ordered Mg₀.₂₅Zn₀.₇₅S₀.₅Se₀.₅ (Fmm2)
functional: r2SCAN meta-GGA
calculated energy band gap: 2.44 eV

Na2SnBr4 (Cmmm)
functional: SCAN+rVV10
electron effective mass m*: 0.53 mₑ

GdTaO₄ (P2/c)
functional: HSE06 hybrid DFT
largest local spin magnetic moment μ_spin: 6.843 Bohr magnetons

ordered PbHf₀.₅Ti₀.₅O₃ (I4/mmm)
functional: HSE06 hybrid DFT
calculated energy band gap: 3.58 eV

ordered Hf₀.₅Ti₀.₅S₀.₅Se₁.₅ (Pm), +1.5% [010]/[100] shear strain
functional: HSE06+D3(BJ)
calculated energy band gap: 0.51 eV

ordered In₂SSe₁.₅Te₀.₅ (Pm), pressure: 4.5 GPa
functional: rev-vdW-DF2
reflectance R at λ = 589 nm: 37.43 %
refractive index at 589 nm: 3.861
absorption index k at 589 nm: 1.025
refractive index at 193 nm: 1.614
absorption index k at 193 nm: 2.202

Ba₂MgSeO₆ (Fm3̄m), (001) plane strained biaxially by -1.2%
functional: DFT-LDA
calculated lowest direct band-gap energy E_dir: 1.000 eV

Sc₄As₃N (Pm3̄m)
functional: r2SCAN meta-GGA
ρ: 4.691 g/cm3
mean nearest-neighbour (NN) spacing: 2.646 Å
lattice parameter a: 5.292 Å
average Sc-site bond length (6 nearest neighbors): 2.646 Å

Tl₂MnSiTe₄ (I4̄2m)
functional: HISS
electron effective mass m*: 0.40 mₑ

MgVSe₂ (C2/m)
functional: PBEsol+DMFT
calculated energy band gap: 1.82 eV

CoPdSn6 (R-3)
functional: r2SCAN meta-GGA
lowest ω_opt(Γ) (< 0 if imaginary): 23.18 cm⁻¹

Zr₂Rh₄FeNi (Cmmm)
functional: r2SCAN meta-GGA
net magnetization: 0.61 μB/atom